Calculated properties

## cubic ordered Mo$_{0.75}$W$_{0.25}$ (space group Fm-3m, no. 225)
PBEsol results
electronic density of states near the Fermi level (within about 0.4 eV): 0.588 states/eV per atom
direction-averaged Drude plasma frequency: 7.793 eV
direction-averaged ρλ: 6.975 10⁻¹⁶ Ω m²
mixing energy relative to Mo and W in the Im-3m structure: -4.823 meV/atom

## hexagonal CaMg$_{2}$ (space group P6$_{3}$/mmc, no. 194), neutral $\mathrm{V_{Mg}}$ (6-fold site), 36-site supercell
WC results
electronic density of states near the Fermi level (within about 0.4 eV): 0.677 states/eV per atom

## tetragonal RuPd$_{2}$NiGe$_{2}$ (space group P-4m2, no. 115)
r²SCAN results
electronic density of states near the Fermi level (within about 0.4 eV): 0.673 states/eV per atom

## hexagonal LaRh$_{3}$B$_{2}$ (space group P6/mmm, no. 191), neutral $\mathrm{V_{La}}$, 36-site supercell
PBE results
electronic density of states near the Fermi level (within about 0.4 eV): 0.414 states/eV per atom

## orthorhombic ordered Zr$_{0.5}$Ti$_{0.5}$Si$_{2}$ (space group Amm2, no. 38), neutral $\mathrm{V_{Si}}$ (site 4 of 4), 30-site supercell
r²SCAN results
electronic density of states near the Fermi level (within about 0.4 eV): 0.282 states/eV per atom

## NbW4 (space group R-3m), Ta substituting for Nb, 25% Ta
rSCAN results
electronic density of states near the Fermi level (within about 0.4 eV): 0.395 states/eV per atom

## Heusler TiRu$_{2}$Al
vdW-DF-cx results
remark: doubtful
electronic density of states near the Fermi level (within about 0.4 eV): 0.728 states/eV per atom

## trigonal NbW$_{3}$S$_{7}$Se (space group P3m1, no. 156)
r2SCAN+D3(BJ) results
electronic density of states near the Fermi level (within about 0.4 eV): 0.203 states/eV per atom

## monoclinic Co$_{2}$Cu (space group P2/m, no. 10)
r²SCAN results
electronic density of states near the Fermi level (within about 0.4 eV): 0.768 states/eV per atom
near-E$_{F}$ spin polarization: -65.03 %
maximum site-projected spin moment: 1.936 μ_B

## rhombohedral ZnSiSb$_{2}$ (space group R3m, no. 160), $\mathrm{Ag_{Zn}}$, substitution level 1/7
r2SCAN+SOC results
electronic density of states near the Fermi level (within about 0.4 eV): 0.233 states/eV per atom

## orthorhombic ordered NiGe$_{0.5}$Si$_{0.5}$ (space group Pmc2$_{1}$, no. 26)
RPBE results
electronic density of states near the Fermi level (within about 0.4 eV): 0.332 states/eV per atom

## trigonal TiMo$_{3}$CN$_{3}$ (space group P3m1, no. 156), $\mathrm{F_{C}}$ (next to 3 Mo and 3 Ti), 25% F doping
r²SCAN results
electronic density of states near the Fermi level (within about 0.4 eV): 0.452 states/eV per atom